Computed values

At the DFT (r2SCAN) level, Al9 Sr1 Y2 (space group R$\bar{3}$m, No. 166) shows a cell volume per atom of 20.2 Å3/atom.
At the r2SCAN+rVV10 level, Ba2 Ga1 S5 Sn1 (space group Cmc2$_1$, No. 36) shows a cell volume per atom of 25.6 Å3/atom.
According to r2SCAN+U, Cd2 F9 Tl3 V1 (space group P$\bar{3}$m1, No. 164) has a cell volume per atom of 16.3 Å3/atom.
At the DFT (r2SCAN) level, Ge1 La2 Ni1 (space group Pnma, No. 62) shows a cell volume per atom of 25.3 Å3/atom.